Calculated properties

intermetallic MgAu5Ga [P4/mmm, No. 123]; r2SCAN meta-GGA; E_f -0.28 eV per atom